First-principles data

Crystal	Symmetry	System	Functional	Remark	Surface energy [J/m²]
cubic dimagnesium stannide	-	(1 1 1) facet, 15.7 Å slab	PBE	-	0.4
monoclinic BiSbSeTe2	Cm, monoclinic	(0 1 0) facet, 6.4 Å slab	WC	doubtful: it includes the strain energy of another functional's geometry	0.5
cubic NiCo	Fd-3m, cubic	(0 0 1) facet, 6.9 Å slab	CHGNet 0.3.0 (machine-learned potential)	-	1.8
rhombohedral IrPt	R-3m, rhombohedral	(11-20) facet, 8.2 Å slab	PBE	doubtful: it includes the strain energy of another functional's geometry	2.3
trigonal lanthanum yttriate (LaYO3)	P-3m1, trigonal	(11-20) facet, 5.7 Å slab	MACE-MPA-0 (machine-learned potential)	-	1.2
orthorhombic NiCoFeMn	Pmm2, orthorhombic	(1 1 0) facet, 4.0 Å slab	r²SCAN+rVV10	doubtful: it includes the strain energy of another functional's geometry	1.9
orthorhombic ordered Mg0.6Zn0.4O	Immm, orthorhombic	(0 0 1) facet, 22.7 Å slab	r2SCAN	-	1.8
orthorhombic Zn2MgSeTe2	Imm2, orthorhombic	(0 1 0) facet, 4.3 Å slab	PBEsol	-	0.3
CdZnSSe	P3m1	(11-20) surface, 8.1 Å film	PBE	doubtful: it includes the strain energy of another functional's geometry	0.3
tetragonal PdPtSi	I-4m2, tetragonal	(1 0 0) facet, 8.2 Å slab	MACE-MPA-0 (machine-learned potential)	doubtful	1.3
CoNi2Si6	P-3m1	(11-20) surface, 3.8 Å film	PBE	-	1.4
CSi7	R3m	(11-20) surface, 5.5 Å film	PBEsol	-	1.1